Task: estimate the hybrid DFT (HSE06) result for calcium-site barium in Bi6Ca4O13 (Pm) (1 in every 8 substituted).
Answer: substitution energy E_sub 0.8 eV

Task: estimate the SevenNet-l3i5 (machine-learned potential) result for bromine-site selenium in EuHBr (P4/nmm) (1 in every 8 substituted).
Answer: substitution energy E_sub 0.4 eV

Q: What does DFT (r2SCAN) give for Zn substituting for Ir in IrCo3Ag3Cu (P-4m2) (1 in 4) (remark: doubtful: it includes the strain energy of another functional's geometry)?
A: The substitution energy E_sub is -1.1 eV.

Task: estimate the DFT (r2SCAN) result for Na substituting for Mg in Mg3HgS4 (P-43m) (1 in 12).
Answer: substitution energy E_sub 2.8 eV

Q: What does r2SCAN+SOC give for yttrium-site hafnium in InNiY (P31m) (1 in every 9 substituted) (remark: doubtful: it includes the strain energy of another functional's geometry)?
A: The substitution energy E_sub is 0.4 eV.

Task: estimate the rVV10 result for gallium-site sodium (site 1 of 2) in 2H epsilon-GaSe (1 in every 16 substituted).
Answer: substitution energy E_sub 0.5 eV

Task: estimate the MACE-MPA-0 (machine-learned potential) result for manganese-site titanium in SnPt9Mn2 (P4/mmm) (1 in every 4 substituted).
Answer: substitution energy E_sub -2.1 eV

Q: What does HSE06+D3(BJ) give for sulfur-site selenium in LuSBr (Pmmn) (1 in every 8 substituted) (remark: doubtful: it includes the strain energy of another functional's geometry)?
A: The substitution energy E_sub is 0.6 eV.